Calculated properties

initially bare Ge(100), with buckled dimers (p(2×2)), then modified (added Cl: 3.1 per nm²), recoil ejection of GeCl from the surface, kick along the outward normal to the group GeCl as a whole, which has 3 Ge-Ge bonds to the surface and whose Ge lies 2.03 Å below the highest atom, 1.28 nm² cell at 0 K, one trajectory after a recoil of 6.1 eV; r²SCAN molecular dynamics; perpendicular kinetic energy E⊥ of GeCl at 16.24 fs: 5.34 eV; perpendicular kinetic energy E⊥ of GeCl at 33.82 fs: 3.76 eV; perpendicular kinetic energy E⊥ of GeCl at 57.56 fs: 2.48 eV; perpendicular kinetic energy E⊥ of GeCl at 82.61 fs: 1.88 eV; perpendicular kinetic energy E⊥ of GeCl at 109.41 fs: 1.43 eV; perpendicular kinetic energy E⊥ of GeCl at 145.13 fs: 0.98 eV